Simulation summary

Q: What does r2SCAN meta-GGA give for LiMgF3 (R3c)?
A: The calculated density is 2.97 g cm⁻³ and the E$_{coh}$ is 4.74 eV atom⁻¹.

Q: What does HSE06 hybrid DFT give for zinc titanium nitride (#156)?
A: The E$_{form}$ is -0.92 eV atom⁻¹.

Task: estimate the r2SCAN meta-GGA result for Nd1 Rb1 Te4 (P4/nbm) (remark: 4f moments left out).
Answer: magnetic moment per atom 0.00 μB/atom

Task: estimate the r2SCAN meta-GGA result for Ra3AsAtI2 (Pmmm).
Answer: E$_{form}$ -1.72 eV atom⁻¹

Task: estimate the r2SCAN+rVV10 result for β-disilver selenide.
Answer: calculated density 8.31 g cm⁻³, signed distance to the hull of all other phases (positive above) -68 meV/atom, E$_{coh}$ 3.14 eV atom⁻¹ and DOS at E$_F$ 0.02 per eV per atom
In the lab, it shows a density of 8.25 g/cm³ (α, orthorhombic, pycnometric) and a cohesive energy of 2.91 eV per atom (heats of formation).

Q: What does r2SCAN meta-GGA give for Mg2MnH7 (Pmmn)?
A: The calculated minimum direct band gap is 2.31 eV.

Q: What does r2SCAN0 give for lithium cesium tungstate (#82)?
A: The calculated minimum direct band gap is 7.33 eV, the calculated SOC-corrected band gap is 7.32 eV, the calculated density is 4.52 g cm⁻³ and the signed distance to the hull of all other phases (positive above) is -29 meV/atom.

Q: What does r2SCAN meta-GGA give for MoCrKF$_6$ (#119)?
A: The largest local moment is 3.09 μ_B, the magnetic polarization J is 0.00 T and the magnetic energy difference ΔE = E$_{other}$ − E$_{FM}$ (lowest-energy other order) is -52.3 meV per magnetic atom.

Task: estimate the r2SCAN meta-GGA result for Zn$_2$K$_3$F$_7$ (#139).
Answer: compression modulus 63 GPa

Task: estimate the DFT (PBE) result for UIr3 (Pm-3m).
Answer: calculated density 20.41 g cm⁻³, signed distance to the hull of all other phases (positive above) -211 meV/atom, E$_{coh}$ 7.70 eV atom⁻¹ and DOS at E$_F$ 0.91 per eV per atom

Q: What does DFT (HSE06) give for Mn$_2$CdO$_3$ (#44) (start: HSE06)?
A: The E$_g$ (HSE06 starting point for G₀W₀) is 0.99 eV.

Task: estimate the r2SCAN meta-GGA result for Cu3CdTi4O12 (Im-3).
Answer: calculated density 5.66 g cm⁻³, signed distance to the hull of all other phases (positive above) 30 meV/atom and E$_{coh}$ 5.61 eV atom⁻¹

Q: What does r2SCAN meta-GGA give for AlCdLu (#74)?
A: The compression modulus is 80 GPa.

Task: estimate the r2SCAN+U+rVV10 result for VSnCl$_8$ (#10).
Answer: calculated density 3.05 g cm⁻³ and signed distance to the hull of all other phases (positive above) 9 meV/atom

Q: What does r2SCAN meta-GGA give for Rh$_7$Y$_4$Ge$_6$ (#12)?
A: The magnetic moment per atom is 0.00 μB/atom.

Q: What does r2SCANh give for lead(IV) fluoride (#139)?
A: The calculated minimum direct band gap is 4.08 eV and the calculated density is 6.47 g cm⁻³.
In the lab, it shows a density of 6.7 g/cm³.

Q: What does r2SCAN meta-GGA give for Al$_5$V$_{11}$ (#221)?
A: The E$_{form}$ is -0.26 eV atom⁻¹.

Task: estimate the HSE06 hybrid DFT result for AlCuBa$_2$S$_4$ (#82).
Answer: E$_{form}$ -1.58 eV atom⁻¹

Q: What does r2SCAN meta-GGA give for OsHfGe (#189)?
A: The cell volume per atom is 16.3 A^3/atom.

Task: estimate the r2SCAN+D4 result for PNH$_3$Cl$_3$ (#8).
Answer: calculated minimum direct band gap 3.73 eV

Task: estimate the r2SCAN meta-GGA result for MgMn2Ni3As3 (Imm2).
Answer: calculated density 6.58 g cm⁻³, signed distance to the hull of all other phases (positive above) 32 meV/atom, E$_{coh}$ 3.84 eV atom⁻¹ and DOS at E$_F$ 0.39 per eV per atom

Q: What does r2SCAN+U+rVV10 give for Fe2PdBr8 (C2/m)?
A: The E$_{form}$ is -0.53 eV atom⁻¹.

Task: estimate the r2SCAN+rVV10 result for nickel phosphorus triselenide (#12).
Answer: calculated density 5.05 g cm⁻³, signed distance to the hull of all other phases (positive above) -41 meV/atom and E$_{coh}$ 3.59 eV atom⁻¹

Task: estimate the r2SCAN meta-GGA result for Pt$_2$NpGe$_2$ (#129).
Answer: calculated density 13.63 g cm⁻³, signed distance to the hull of all other phases (positive above) 50 meV/atom, E$_{coh}$ 5.51 eV atom⁻¹ and DOS at E$_F$ 0.47 per eV per atom

Q: What does a learned potential, on a structure that the potential relaxed and DFT didn't give for Sn$_2$Li$_7$SbO$_{10}$ (#12)?
A: The V$_{MLIP}$ (MLIP-relaxed geometry, not DFT-relaxed) is 9.61 A^3/atom, the MLIP formation energy (MLIP-relaxed structure, no DFT relaxation) is -2.142 eV atom⁻¹ and the MLP-predicted formation energy with respect to competing phases for a structure relaxed by the MLP only, without DFT is 17 meV/atom.

Task: estimate the r2SCAN meta-GGA result for ZnCa (#221).
Answer: E$_{form}$ -0.23 eV atom⁻¹

Q: What does r2SCAN meta-GGA give for TaTlF$_6$ (#149)?
A: The cell volume per atom is 20.3 A^3/atom.

Task: estimate the r2SCAN+D3 result for Br (Pm-3n).
Answer: largest local moment 0.25 μ_B, magnetic polarization J 0.12 T, absolute value of the spin polarization at E$_F$ 75 % and magnetic energy difference ΔE = E$_{other}$ − E$_{FM}$ (lowest-energy other order) 9 meV per magnetic atom

Q: What does HSE06 hybrid DFT give for Y$_3$CaN$_3$ (#221)?
A: The calculated band gap E$_g$ is 0.00 eV.

Q: What does PBEsol+DMFT at 600 K with a fixed double counting give for RhMn$_3$C (#221) (double counting: fixed, kelvin: 600)?
A: The share of the density of states projected onto magnetic ions at the poorer gap edge in dynamical mean-field theory (0 if there is no gap or a wide band sets it) is 0.0 %.

Q: What does DFT (PBE) give for Ta2ReB2 (P4/mbm) (no spin)?
A: The E$_{form}$ is -0.70 eV atom⁻¹.

Q: What does r2SCAN meta-GGA give for Ga$_2$Pd$_2$La (#129)?
A: The cell volume per atom is 19.6 A^3/atom.